Relaxed structures from a DFT study of these cases:
- a C vacancy with added 3 H near the interface of SiO2 on the polar faces of 4H-SiC
- a C vacancy near the interface of SiO2 on the polar faces of 4H-SiC

They can include metastable forms and reference structures, such as a clean host or a free molecule. Learned potentials proposed many of the starting structures, and made any amorphous part.

A periodic cell (C90H11O63Si120, charge +1), relaxed in HSE06:
284
Lattice="11.0972 0 0 -0.4268 11.089 0 -0.8096 0.6209 25.9901" pbc="T T T"
C 4.066 4.629 0.503
C 4.938 1.629 0.644
C 3.174 7.619 0.623
C 7.97 1.039 0.727
C 0.974 5.294 0.72
C 6.163 6.857 0.696
C 8.281 9.022 0.7
C 10.857 0.105 0.766
C 1.891 2.375 0.758
C 10.018 3.045 0.79
C 7.039 3.884 0.773
C 9.19 6.061 0.804
C 0.187 8.282 0.802
C 5.311 9.81 0.777
C 2.323 10.554 0.755
Si 3.632 2.893 1.225
Si 2.757 5.848 1.161
Si 6.603 2.169 1.339
Si 5.743 5.125 1.283
Si 7.86 7.314 1.344
Si 4.883 8.078 1.321
Si 1.899 8.812 1.333
Si 7.042 10.318 1.26
Si 1.464 0.655 1.373
Si 0.61 3.572 1.379
Si 8.743 4.314 1.385
Si -0.221 6.577 1.433
Si 9.987 9.492 1.373
Si 4.039 11.036 1.35
Si 9.64 1.357 1.493
C 2.756 5.84 3.114
C 6.604 2.144 3.226
C 3.625 2.894 3.152
C 5.736 5.106 3.185
C 7.883 7.312 3.23
C 4.886 8.062 3.206
C 1.908 8.798 3.222
C 7.044 10.303 3.181
C 4.042 11.027 3.23
C 1.474 0.661 3.254
C 9.611 1.379 3.328
C 0.622 3.602 3.258
C 8.742 4.353 3.258
C -0.216 6.565 3.289
C 10.007 9.514 3.257
Si 6.181 0.419 3.836
Si 3.19 1.172 3.834
Si 5.318 3.383 3.819
Si 2.342 4.125 3.798
Si 7.444 5.588 3.844
Si 4.454 6.332 3.808
Si 1.502 7.067 3.839
Si 6.599 8.564 3.821
Si 3.612 9.292 3.839
Si 0.219 1.889 3.911
Si 8.311 2.628 3.87
Si 10.45 4.838 3.884
Si 9.588 7.798 3.88
Si 0.626 10.02 3.869
Si 8.733 10.743 3.888
C 6.182 0.405 5.727
C 3.193 1.167 5.737
C 8.317 2.628 5.75
C 5.322 3.375 5.719
C 2.339 4.132 5.704
C 7.448 5.588 5.742
C 4.46 6.331 5.718
C 1.497 7.071 5.74
C 6.597 8.557 5.727
C 3.612 9.28 5.728
C 0.212 1.892 5.792
C 10.447 4.845 5.77
C 9.591 7.803 5.767
C 0.631 10.027 5.77
C 8.733 10.748 5.774
Si 6.609 2.131 6.32
Si 3.606 2.905 6.324
Si 5.736 5.101 6.345
Si 4.892 8.053 6.35
Si 4.044 10.996 6.324
Si 1.496 0.665 6.391
Si 9.59 1.388 6.372
Si 0.647 3.626 6.369
Si 8.733 4.354 6.363
Si 2.766 5.842 6.364
Si -0.21 6.575 6.361
Si 7.872 7.321 6.351
Si 1.915 8.793 6.374
Si 10.02 9.527 6.388
Si 7.024 10.269 6.378
C 6.609 2.118 8.2
C 3.603 2.911 8.208
C 5.732 5.098 8.242
C -0.207 6.582 8.243
C 7.87 7.327 8.233
C 4.047 10.979 8.207
C 1.5 0.673 8.296
C 9.588 1.385 8.254
C 0.655 3.626 8.258
C 8.733 4.346 8.254
C 2.761 5.843 8.268
C 4.895 8.048 8.253
C 1.919 8.8 8.276
C 10.024 9.535 8.278
C 7.024 10.272 8.282
Si 4.874 1.64 8.683
Si 10.051 3.099 8.84
Si 6.988 3.834 8.821
Si 9.168 6.108 8.816
Si 7.88 0.911 8.895
Si 1.937 2.409 8.91
Si 4.03 4.612 8.899
Si 1.057 5.348 8.901
Si 6.174 6.818 8.878
Si 3.195 7.565 8.903
Si 0.21 8.302 8.891
Si 8.311 9.039 8.894
Si 5.319 9.764 8.894
Si 2.363 10.527 8.896
Si -0.646 11.265 8.901
H 4.746 1.622 10.126
C 10.067 3.083 10.708
C 6.946 3.786 10.69
C 9.164 6.105 10.669
C 7.887 0.907 10.823
C 1.967 2.426 10.84
C 4.013 4.685 10.819
C 1.051 5.351 10.816
C 6.186 6.795 10.78
C 3.197 7.588 10.816
C 0.215 8.306 10.786
C 8.321 9.035 10.793
C 5.351 9.702 10.811
C 2.405 10.569 10.806
C -0.63 11.277 10.8
Si 8.737 4.337 11.09
Si 1.516 0.693 11.42
Si 5.763 5.08 11.396
Si -0.255 6.566 11.393
Si 7.893 7.288 11.384
Si 1.916 8.812 11.423
Si 10.034 9.543 11.395
Si 7.044 10.248 11.442
H 5.46 0.934 11.489
Si 9.621 1.418 11.462
H 4.856 2.465 11.549
Si 0.611 3.636 11.464
Si 2.742 5.891 11.459
Si 4.919 8.003 11.464
Si 6.747 2.161 11.585
Si 4.093 10.791 11.605
Si 3.516 3.113 11.661
C 8.725 4.32 12.816
C 1.486 0.682 13.272
C 5.809 5.068 13.275
C -0.289 6.533 13.291
C 7.901 7.259 13.277
C 1.879 8.801 13.296
C 10.021 9.556 13.262
C 7.022 10.268 13.329
C 9.588 1.446 13.437
C 0.554 3.631 13.413
C 2.769 5.867 13.37
C 4.918 8.04 13.41
C 6.627 2.165 13.459
C 4.016 10.942 13.48
C 3.537 2.968 13.581
Si 10.188 4.798 13.838
Si 7.634 5.431 13.793
Si 9.593 7.813 13.847
Si 8.378 2.882 13.919
Si 4.544 6.29 13.937
Si 1.409 7.081 13.905
Si 0.618 10.049 13.892
Si 8.735 10.763 13.937
Si 6.179 0.397 14.018
Si 3.15 1.147 14.002
Si 0.23 1.875 14.003
Si 5.343 3.426 14.018
Si 6.665 8.509 13.964
Si 2.2 4.23 14.11
Si 3.545 9.18 14.082
C 8.732 4.422 15.137
H 1.248 7.165 15.351
O 9.535 7.937 15.474
O 0.66 10.217 15.532
O 6.072 0.408 15.622
O 2.95 1.009 15.623
O 5.545 3.647 15.632
O 4.775 6.155 15.559
O 6.989 8.547 15.588
O 8.732 10.498 15.562
O 0.435 1.663 15.655
O 1.885 4.542 15.697
O 3.306 8.897 15.68
Si 8.482 8.989 16.136
Si 1.517 0.538 16.243
H 8.723 4.47 16.222
Si 5.16 4.924 16.555
H 10.41 1.821 17.116
Si 2.353 5.143 17.139
O 2.412 6.754 17.136
Si 6.222 0.737 17.188
Si 3.062 8.238 17.16
O 7.456 1.761 17.333
O 3.832 4.552 17.386
O 6.224 5.308 17.694
O 8.733 8.93 17.699
O 4.887 1.461 17.759
O 4.526 8.178 17.818
O 1.203 11.494 17.837
O 6.06 10.396 17.905
O 10.021 1.567 17.959
O 2.075 9.112 18.088
Si 8.604 2.161 18.399
O 1.48 4.582 18.37
O 8.689 3.785 18.509
O 8.929 6.475 18.721
Si 5.561 9.06 18.678
Si 8.375 7.98 18.956
Si 1.462 10.328 18.965
O 6.765 8.065 19.074
Si 4.542 2.212 19.16
O 2.98 2.596 19.283
Si 5.859 5.041 19.294
O 5.464 3.486 19.423
Si 8.683 5.068 19.5
Si 1.876 3.692 19.683
O 0.05 10.022 19.664
O 8.172 1.459 19.788
H 4.806 5.926 19.783
O 4.826 9.543 20.014
O 0.527 2.983 20.22
O 7.212 5.221 20.158
O 2.491 10.673 20.184
O 4.955 1.155 20.296
O 9.039 8.593 20.275
O 9.786 4.84 20.645
Si 4.041 10.765 20.694
Si 10.081 9.688 20.83
O 2.437 4.638 20.898
Si 8.668 1.163 21.291
Si -0.52 3.591 21.31
O 9.241 10.977 21.323
O 9.527 2.462 21.748
O 1.056 6.692 21.76
O -0.238 9.011 22.076
O 7.343 0.931 22.208
Si 1.651 5.243 22.186
O 4.51 10.68 22.239
O 0.406 4.22 22.501
Si 0.199 7.63 22.761
Si 5.624 11.525 23.073
O 9.975 6.787 23.214
O 2.531 5.504 23.518
O 5.233 1.573 23.845
O 1.149 7.915 24.045
O 8.835 4.457 24.117
O 4.112 3.698 24.226
O 9.769 2.029 24.331
O 5.081 5.988 24.314
O 3.94 8.18 24.273
O 6.682 8.243 24.285
O 2.388 10.112 24.337
O 8.715 10.373 24.345
O 6.169 10.649 24.303
O 0.004 11.241 24.338
O 2.63 1.578 24.369
Si 9.595 5.872 24.48
Si 3.684 5.173 24.607
Si 4.079 2.203 24.75
Si 5.324 7.511 24.818
Si 2.446 8.558 24.763
Si 7.321 9.668 24.835
Si 1.504 11.317 24.902
Si 9.638 11.623 24.892
Si 8.804 3.116 25.055
O 7.457 2.135 25.344
O -0.096 5.661 25.302
O 8.559 6.76 25.364
H 0.998 3.005 25.654
H 6.262 4.496 25.669
H -0.647 8.855 25.699
H 4.472 10.441 25.675

A periodic cell (C90H11O63Si120, net moment 1 μB), relaxed in HSE06:
284
Lattice="11.0972 0 0 -0.4268 11.089 0 -0.8096 0.6209 25.9901" pbc="T T T"
C 4.062 4.634 0.506
C 4.935 1.633 0.648
C 3.17 7.624 0.628
C 7.967 1.044 0.73
C 0.971 5.299 0.723
C 6.158 6.862 0.702
C 8.277 9.028 0.703
C 10.853 0.11 0.768
C 1.888 2.38 0.76
C 10.015 3.05 0.792
C 7.035 3.89 0.776
C 9.187 6.067 0.805
C 0.184 8.288 0.806
C 5.308 9.815 0.781
C 2.32 10.559 0.76
Si 3.628 2.897 1.232
Si 2.753 5.852 1.17
Si 6.6 2.174 1.347
Si 5.739 5.129 1.292
Si 7.856 7.32 1.35
Si 4.879 8.084 1.331
Si 1.896 8.817 1.343
Si 7.038 10.324 1.27
Si 1.461 0.66 1.38
Si 0.607 3.577 1.384
Si 8.739 4.32 1.388
Si -0.224 6.583 1.438
Si 9.984 9.497 1.379
Si 4.037 11.041 1.358
Si 9.637 1.362 1.497
C 2.753 5.845 3.118
C 6.6 2.15 3.229
C 3.622 2.898 3.155
C 5.731 5.112 3.189
C 7.878 7.317 3.232
C 4.882 8.069 3.213
C 1.906 8.803 3.229
C 7.039 10.309 3.186
C 4.038 11.032 3.234
C 1.471 0.665 3.256
C 9.609 1.384 3.328
C 0.619 3.607 3.258
C 8.739 4.359 3.257
C -0.219 6.571 3.289
C 10.003 9.519 3.26
Si 6.176 0.424 3.847
Si 3.187 1.175 3.843
Si 5.314 3.387 3.828
Si 2.339 4.129 3.806
Si 4.451 6.338 3.819
Si 1.5 7.071 3.848
Si 6.595 8.57 3.832
Si 0.216 1.893 3.916
Si 8.309 2.633 3.874
Si 10.447 4.843 3.888
Si 7.439 5.593 3.851
Si 9.584 7.802 3.887
Si 3.609 9.301 3.854
Si 0.622 10.024 3.878
Si 8.729 10.748 3.896
C 6.177 0.412 5.734
C 3.188 1.17 5.74
C 8.317 2.634 5.745
C 5.317 3.379 5.723
C 2.336 4.135 5.707
C 7.443 5.593 5.742
C 4.457 6.338 5.723
C 1.496 7.073 5.744
C 6.593 8.563 5.732
C 3.61 9.292 5.743
C 0.209 1.896 5.789
C 10.444 4.85 5.765
C 9.587 7.806 5.768
C 0.626 10.028 5.772
C 8.728 10.753 5.776
Si 6.611 2.14 6.328
Si 3.601 2.904 6.338
Si 1.49 0.668 6.399
Si 9.588 1.394 6.378
Si 0.642 3.63 6.372
Si 8.731 4.36 6.366
Si 5.731 5.105 6.356
Si 2.764 5.843 6.377
Si -0.214 6.578 6.368
Si 7.866 7.325 6.36
Si 4.888 8.061 6.366
Si 1.911 8.796 6.385
Si 10.014 9.53 6.397
Si 7.019 10.276 6.391
Si 4.04 11.012 6.354
C 9.588 1.391 8.249
C 6.62 2.13 8.19
C 3.592 2.904 8.214
C 0.647 3.631 8.25
C 8.732 4.355 8.245
C 5.727 5.101 8.244
C -0.21 6.582 8.243
C 7.863 7.329 8.236
C 4.04 11.005 8.245
C 1.491 0.672 8.291
C 2.762 5.838 8.277
C 4.89 8.059 8.261
C 1.914 8.798 8.276
C 10.016 9.535 8.28
C 7.018 10.279 8.286
Si 4.895 1.671 8.722
Si 10.043 3.107 8.845
Si 6.994 3.844 8.831
Si 9.164 6.111 8.824
Si 7.885 0.92 8.908
Si 1.914 2.409 8.918
Si 4.031 4.595 8.912
Si 1.054 5.347 8.908
Si 6.165 6.821 8.89
Si 3.192 7.562 8.914
Si 0.203 8.301 8.899
Si 8.301 9.043 8.902
Si 5.313 9.78 8.918
Si 2.345 10.524 8.912
Si -0.653 11.266 8.906
H 4.939 1.88 10.169
C 10.042 3.096 10.705
C 6.973 3.812 10.689
C 9.16 6.111 10.672
C 7.93 0.912 10.821
C 1.871 2.433 10.827
C 4.029 4.586 10.83
C 1.047 5.346 10.816
C 6.167 6.799 10.786
C 3.195 7.559 10.821
C 0.196 8.292 10.787
C 8.3 9.036 10.795
C 5.319 9.75 10.823
C 2.342 10.517 10.802
C -0.643 11.269 10.796
Si 8.725 4.345 11.099
Si 1.49 0.681 11.407
Si 5.765 5.06 11.398
Si -0.261 6.562 11.394
Si 7.881 7.289 11.385
Si 1.898 8.792 11.419
Si 10.02 9.541 11.391
Si 7.029 10.275 11.436
H 5.582 1.083 11.471
Si 9.619 1.419 11.451
H 4.056 1.545 11.537
Si 0.58 3.634 11.456
Si 2.755 5.839 11.46
Si 4.906 8.034 11.466
Si 6.726 2.153 11.567
Si 3.486 2.962 11.641
Si 4.022 10.901 11.575
C 8.735 4.333 12.826
C 1.49 0.684 13.267
C 5.816 5.074 13.28
C -0.285 6.537 13.292
C 7.902 7.268 13.279
C 1.88 8.799 13.295
C 10.02 9.56 13.26
C 7.022 10.28 13.326
C 9.595 1.453 13.431
C 0.557 3.634 13.412
C 2.776 5.862 13.367
C 4.918 8.047 13.409
C 6.662 2.185 13.481
C 4.02 10.952 13.478
C 3.549 2.961 13.579
Si 10.196 4.805 13.845
Si 7.642 5.438 13.799
Si 9.596 7.817 13.842
Si 8.384 2.892 13.924
Si 4.55 6.293 13.928
Si 1.417 7.079 13.897
Si 0.621 10.05 13.883
Si 8.734 10.775 13.928
Si 6.181 0.418 14.003
Si 3.162 1.147 14
Si 0.232 1.877 13.993
Si 5.353 3.422 14.004
Si 6.664 8.523 13.956
Si 2.216 4.221 14.095
Si 3.553 9.197 14.065
C 8.75 4.437 15.146
H 1.259 7.152 15.345
O 9.537 7.944 15.472
O 0.658 10.214 15.528
O 6.071 0.405 15.618
O 2.945 1.01 15.625
O 5.535 3.65 15.63
O 4.77 6.164 15.559
O 6.989 8.558 15.586
O 8.734 10.508 15.557
O 0.428 1.661 15.654
O 1.901 4.538 15.692
O 3.308 8.905 15.672
Si 8.483 8.999 16.123
Si 1.513 0.539 16.23
H 8.746 4.495 16.23
Si 5.16 4.929 16.542
H 10.395 1.795 17.089
Si 2.359 5.148 17.126
O 2.413 6.759 17.139
Si 3.062 8.244 17.142
Si 6.216 0.744 17.173
O 7.446 1.772 17.336
O 3.839 4.566 17.398
O 6.226 5.31 17.687
O 8.732 8.939 17.692
O 4.882 1.467 17.756
O 4.523 8.188 17.816
O 1.194 11.496 17.831
O 10.017 1.575 17.948
O 6.057 10.411 17.911
O 2.077 9.114 18.085
Si 8.601 2.167 18.39
O 1.483 4.591 18.364
O 8.689 3.789 18.516
O 8.928 6.483 18.722
Si 5.558 9.069 18.67
Si 8.372 7.991 18.944
Si 1.463 10.332 18.952
O 6.764 8.075 19.071
Si 4.54 2.219 19.152
O 2.978 2.601 19.286
Si 5.853 5.048 19.28
O 5.459 3.493 19.426
Si 8.676 5.077 19.498
Si 1.874 3.703 19.673
O 0.055 10.024 19.666
O 8.178 1.464 19.784
H 4.804 5.935 19.772
O 4.829 9.547 20.014
O 0.522 2.998 20.214
O 7.204 5.23 20.153
O 2.491 10.679 20.176
O 4.954 1.163 20.292
O 9.037 8.601 20.268
O 9.775 4.85 20.651
Si 4.04 10.771 20.684
Si 10.081 9.692 20.824
O 2.433 4.645 20.896
Si 8.669 1.168 21.286
Si -0.524 3.601 21.305
O 9.242 10.981 21.323
O 9.529 2.466 21.748
O 1.055 6.697 21.762
O -0.244 9.014 22.075
O 7.342 0.937 22.205
Si 1.65 5.246 22.185
O 4.506 10.69 22.233
O 0.403 4.226 22.499
Si 0.195 7.635 22.763
Si 5.622 11.532 23.069
O 9.973 6.79 23.216
O 2.528 5.504 23.518
O 5.231 1.578 23.844
O 1.146 7.921 24.046
O 8.833 4.461 24.119
O 4.11 3.702 24.23
O 9.764 2.033 24.333
O 5.075 5.995 24.317
O 3.935 8.185 24.277
O 6.676 8.249 24.291
O 2.382 10.116 24.34
O 8.712 10.379 24.348
O 6.167 10.654 24.297
O 0.001 11.248 24.342
O 2.629 1.581 24.372
Si 9.592 5.876 24.484
Si 3.679 5.176 24.612
Si 4.079 2.207 24.755
Si 5.318 7.516 24.826
Si 2.441 8.563 24.77
Si 7.316 9.675 24.84
Si 1.501 11.322 24.909
Si 9.634 11.628 24.898
Si 8.801 3.121 25.06
O 7.453 2.141 25.345
O -0.098 5.669 25.303
O 8.555 6.765 25.364
H 0.996 3.008 25.656
H 6.255 4.5 25.672
H -0.647 8.863 25.702
H 4.469 10.445 25.679

A periodic cell (C90H11O63Si120, charge -1), relaxed in HSE06:
284
Lattice="11.0972 0 0 -0.4268 11.089 0 -0.8096 0.6209 25.9901" pbc="T T T"
C 4.061 4.635 0.504
C 4.935 1.634 0.646
C 3.169 7.625 0.626
C 7.966 1.045 0.73
C 0.97 5.299 0.723
C 6.157 6.863 0.699
C 8.275 9.03 0.701
C 10.852 0.111 0.767
C 1.887 2.38 0.758
C 10.015 3.051 0.791
C 7.034 3.89 0.774
C 9.185 6.067 0.803
C 0.182 8.288 0.803
C 5.307 9.816 0.778
C 2.318 10.56 0.758
Si 3.627 2.897 1.234
Si 2.752 5.852 1.172
Si 6.6 2.175 1.349
Si 5.739 5.129 1.293
Si 4.878 8.085 1.331
Si 1.894 8.818 1.344
Si 7.036 10.325 1.273
Si 1.46 0.661 1.383
Si 0.607 3.578 1.387
Si 8.738 4.321 1.391
Si -0.226 6.584 1.438
Si 7.855 7.321 1.351
Si 9.982 9.498 1.382
Si 4.036 11.042 1.36
Si 9.635 1.363 1.5
C 2.752 5.844 3.115
C 6.599 2.15 3.227
C 3.621 2.898 3.152
C 5.731 5.112 3.186
C 7.877 7.319 3.229
C 4.881 8.069 3.208
C 1.904 8.804 3.224
C 7.038 10.31 3.185
C 4.037 11.033 3.232
C 1.469 0.666 3.255
C 9.607 1.385 3.328
C 0.619 3.607 3.257
C 8.738 4.359 3.256
C -0.221 6.571 3.286
C 10.001 9.52 3.258
Si 3.186 1.177 3.848
Si 5.313 3.388 3.832
Si 2.339 4.128 3.811
Si 4.45 6.339 3.82
Si 1.498 7.071 3.849
Si 6.594 8.571 3.836
Si 6.175 0.426 3.852
Si 0.214 1.894 3.922
Si 8.307 2.634 3.88
Si 10.447 4.843 3.892
Si 7.44 5.594 3.853
Si 9.583 7.803 3.891
Si 3.607 9.3 3.854
Si 0.621 10.025 3.881
Si 8.728 10.749 3.901
C 6.174 0.414 5.734
C 3.187 1.171 5.739
C 8.313 2.635 5.747
C 5.317 3.382 5.72
C 2.338 4.133 5.707
C 7.445 5.596 5.739
C 4.456 6.339 5.717
C 1.494 7.072 5.738
C 6.592 8.565 5.73
C 3.607 9.288 5.734
C 0.207 1.896 5.791
C 10.446 4.849 5.763
C 9.587 7.808 5.767
C 0.625 10.03 5.77
C 8.726 10.754 5.776
Si 6.605 2.142 6.341
Si 3.605 2.904 6.349
Si 1.489 0.669 6.407
Si 9.584 1.396 6.389
Si 0.644 3.629 6.381
Si 8.732 4.361 6.371
Si 5.732 5.108 6.358
Si 2.764 5.843 6.378
Si -0.214 6.577 6.372
Si 7.866 7.327 6.366
Si 4.886 8.061 6.368
Si 1.909 8.794 6.386
Si 10.014 9.533 6.403
Si 7.016 10.279 6.4
Si 4.036 11.007 6.355
C 6.608 2.135 8.198
C 3.603 2.905 8.22
C 8.735 4.357 8.241
C 5.731 5.108 8.235
C -0.21 6.582 8.241
C 7.865 7.335 8.236
C 4.031 10.989 8.228
C 1.491 0.674 8.292
C 9.58 1.394 8.254
C 0.653 3.628 8.252
C 2.762 5.838 8.268
C 4.888 8.056 8.256
C 1.91 8.792 8.268
C 10.015 9.54 8.28
C 7.013 10.285 8.287
Si 4.886 1.645 8.735
Si 6.995 3.853 8.84
Si 9.165 6.113 8.828
Si 7.87 0.931 8.931
Si 1.931 2.409 8.938
Si 10.048 3.109 8.852
Si 4.039 4.605 8.92
Si 1.057 5.346 8.911
Si 6.167 6.825 8.893
Si 3.19 7.561 8.917
Si 0.2 8.301 8.902
Si 8.298 9.053 8.907
Si 5.306 9.776 8.923
Si 2.338 10.515 8.917
Si -0.656 11.274 8.915
H 4.9 1.769 10.201
C 10.066 3.102 10.707
C 6.998 3.853 10.683
C 9.166 6.121 10.672
C 7.869 0.959 10.831
C 1.954 2.438 10.834
C 4.039 4.64 10.817
C 1.054 5.348 10.814
C 6.175 6.816 10.785
C 3.188 7.564 10.818
C 0.186 8.289 10.786
C 8.296 9.058 10.795
C 5.308 9.736 10.817
C 2.315 10.485 10.795
C -0.652 11.288 10.8
Si 8.736 4.35 11.1
Si 1.507 0.694 11.4
Si 9.582 1.436 11.448
Si 5.776 5.078 11.39
Si -0.258 6.56 11.393
Si 7.886 7.304 11.382
Si 1.889 8.786 11.416
Si 10.019 9.554 11.389
Si 7.007 10.304 11.429
H 5.566 0.973 11.508
H 3.976 1.366 11.547
Si 0.63 3.62 11.452
Si 2.765 5.841 11.453
Si 4.904 8.035 11.459
Si 6.547 2.224 11.576
Si 3.703 2.939 11.626
Si 4.003 10.899 11.575
C 8.745 4.333 12.825
C 1.498 0.683 13.264
C 5.825 5.075 13.281
C -0.279 6.535 13.291
C 7.907 7.272 13.276
C 1.879 8.791 13.295
C 10.022 9.563 13.258
C 7.02 10.283 13.322
C 9.598 1.455 13.426
C 0.572 3.63 13.407
C 2.784 5.858 13.362
C 4.92 8.042 13.406
C 6.671 2.187 13.509
C 4.017 10.929 13.497
C 3.572 2.957 13.589
Si 10.207 4.799 13.839
Si 7.65 5.438 13.795
Si 9.602 7.818 13.835
Si 8.383 2.888 13.917
Si 4.555 6.29 13.923
Si 1.424 7.071 13.893
Si 6.664 8.526 13.945
Si 0.626 10.05 13.875
Si 8.732 10.781 13.918
Si 6.176 0.422 13.997
Si 3.176 1.148 13.99
Si 0.237 1.876 13.98
Si 5.364 3.415 14.01
Si 2.239 4.205 14.078
Si 3.554 9.192 14.064
C 8.765 4.439 15.143
H 1.264 7.141 15.342
O 9.541 7.946 15.469
O 0.662 10.211 15.525
O 6.073 0.387 15.621
O 2.947 1.014 15.624
O 0.421 1.656 15.649
O 5.553 3.666 15.643
O 4.761 6.171 15.562
O 6.989 8.558 15.582
O 8.734 10.511 15.553
O 1.917 4.534 15.685
O 3.305 8.889 15.676
Si 8.482 9.001 16.109
Si 1.515 0.54 16.216
H 8.763 4.503 16.227
Si 5.162 4.94 16.542
H 10.39 1.778 17.068
Si 2.364 5.141 17.115
Si 3.058 8.236 17.14
Si 6.213 0.74 17.165
O 2.406 6.753 17.157
O 7.441 1.769 17.341
O 3.846 4.574 17.411
O 6.222 5.329 17.697
O 8.726 8.94 17.685
O 4.882 1.47 17.754
O 4.517 8.184 17.827
O 1.193 11.495 17.824
O 10.02 1.587 17.941
O 6.05 10.415 17.925
O 2.077 9.109 18.09
Si 8.602 2.168 18.382
O 1.484 4.58 18.355
O 8.682 3.789 18.523
O 8.925 6.485 18.727
Si 5.553 9.069 18.672
Si 8.369 7.995 18.936
Si 1.465 10.336 18.941
Si 4.544 2.221 19.148
O 6.763 8.079 19.078
O 2.98 2.597 19.295
Si 5.848 5.053 19.282
O 5.46 3.496 19.432
Si 8.669 5.079 19.498
Si 1.875 3.701 19.665
O 0.059 10.032 19.668
O 8.187 1.465 19.782
H 4.8 5.934 19.79
O 4.828 9.543 20.024
O 0.522 2.998 20.214
O 7.2 5.233 20.159
O 2.492 10.686 20.17
O 4.96 1.165 20.29
O 9.038 8.606 20.26
O 9.771 4.851 20.652
Si 4.041 10.775 20.679
Si 10.082 9.695 20.819
O 2.43 4.646 20.891
Si 8.672 1.169 21.283
Si -0.525 3.602 21.301
O 9.243 10.981 21.327
O 9.531 2.466 21.75
O 1.053 6.698 21.761
O -0.247 9.013 22.073
O 7.343 0.94 22.202
Si 1.649 5.246 22.181
O 4.501 10.698 22.232
O 0.401 4.227 22.497
Si 0.193 7.635 22.761
Si 5.621 11.537 23.065
O 9.972 6.79 23.215
O 2.528 5.504 23.514
O 5.233 1.584 23.843
O 1.145 7.921 24.043
O 8.834 4.46 24.117
O 4.107 3.703 24.228
O 9.766 2.034 24.333
O 5.073 5.996 24.312
O 3.933 8.185 24.274
O 6.672 8.252 24.288
O 2.378 10.116 24.338
O 8.71 10.382 24.347
O 6.166 10.656 24.291
O 0 11.25 24.34
O 2.631 1.579 24.369
Si 9.591 5.876 24.484
Si 3.677 5.178 24.612
Si 4.079 2.208 24.756
Si 5.316 7.517 24.826
Si 2.439 8.563 24.771
Si 7.313 9.678 24.84
Si 1.5 11.322 24.91
Si 9.634 11.629 24.9
Si 8.802 3.121 25.062
O 7.454 2.14 25.344
O -0.099 5.671 25.301
O 8.551 6.763 25.361
H 0.994 3.009 25.655
H 6.256 4.5 25.67
H -0.65 8.865 25.699
H 4.469 10.447 25.676
